Compound, Space group, System, Theory, Remark, Density of states within about 0.2 eV of the Fermi level [states/eV per atom]
NbCoCu4, F-43m, +1.5% biaxial strain in the (001) plane, DFT-LDA, "doubtful: the average over energy may be far from the value at the Fermi level itself, and can even change the other way", 0.408
Sc2Sn, P4/nmm, -, DFT-LDA, -, 0.908
Ni3P2, P-4m2, -, r2SCAN meta-GGA, -, 0.717
W8Pt, I4/mmm, at 12 GPa, LAK, -, 0.672